Simulation summary

Co3Mn2S2 (R-3m), ε_biax = -4.5% in the (0001) plane, all other strains zero by DFT (PBE) -> magnetic moment 1.0 μB/atom